Task: estimate the PET-OMat-S (machine-learned potential) result for Ni$_2$Co$_2$RuFe$_3$ (space group Fmm2).
Answer: formation energy 0.1 eV per atom

Task: estimate the r²SCAN result for Au$_{Ag}^{0}$ in In$_3$CuAgAu (space group C2/m) (36-atom cell).
Answer: mean outward shift of the defect site's first shell of neighbours -0.002 Å and largest shift of a host atom 0.043 Å

Task: estimate the r²SCAN result for the (001) surface of GaScO$_3$ (space group C2/c) (7.9 Å film).
Answer: ionization energy 6.5 eV

Q: What does HSE give for C$_{Al}^{0}$ (15-fold site) in Al$_2$CrTa$_3$C$_2$ (space group P3m1) (32-atom cell)?
A: The density of states within about 0.4 eV of the Fermi level is 0.328 states/eV per atom.

Q: What does r²SCAN give for a neutral Ba vacancy (site 1 of 2) in Ba3NiSb2O9 (space group P-3m1) (30-atom cell)?
A: The net spin moment of the cell is 5.988 μB and the largest spin moment on one atom is 1.887 μB.

Task: estimate the HISS result for Vac$_{B}^{0}$ in Rh$_2$SrB$_2$N (space group I4/mmm) (30-atom cell).
Answer: density of states within about 0.4 eV of the Fermi level 0.231 states/eV per atom

Q: What does r²SCAN give for Nb$_{Sc}^{0}$ in NbScSi (space group P4/nmm) (24-atom cell) (remark: doubtful: the average over energy may be far from the value at the Fermi level itself, and can even change the other way)?
A: The density of states within about 0.4 eV of the Fermi level is 0.672 states/eV per atom.

Task: estimate the r²SCAN result for HfAs (space group Cmcm).
Answer: volume 19 Å³ per atom